Calculated properties

At the DFT (r2SCAN) level, monoclinic intermetallic LuPt₂In (C2/m) shows a ΔEf of -1.02 eV atom⁻¹.
According to DFT (r2SCAN), Na3TlPb4 (I4122) has a ρ_calc of 8.02 g/cm^3, a decomposition energy (negative if stable) of 36 meV atom⁻¹, a crystal binding energy relative to isolated atoms of 2.25 eV atom⁻¹ and an electronic density of states at the Fermi level N(EF) of 0.45 per eV per atom.